We ran r2SCAN+rVV10 on (001)-oriented polar orthorhombic Hf0.5Zr0.5O2 (space group Pca2_1) between short-circuited (110)-oriented molybdenum electrodes (8 cation planes thick, ordered alloy, bcc Mo strained to fit the film, abrupt single-domain model, polarization counted from cubic fluorite, polarized from bottom to top, with one added H atom between cation planes 4 and 5 from the bottom, one per 79 Å², neutral cell) (remark: not checked against measurements) and found that its net electrons gained by the bottom electrode's host atoms from the defect (QTAIM) is 0.10, its Bader electron transfer ΔN (defect → top-electrode atoms) is 0.18 and its Bader charge of the added H is 0.59 e.